Simulation summary

interstitial H near the interface of nitrided SiO2 on 4H-SiC(11-20), on the a-SiO₂ side, 3.8 Å from interface 2, bonds: 1 N at charge +1, 1 Si at charge -1 by HSE06 (remark: one site in one model; shallow levels aren't counted; its depth differs with its charge) -> lowest-formation-energy charge state with the Fermi level at the valence band edge of 4H-SiC 1 e, stable charge state for EF at the 4H-SiC conduction band minimum -1 e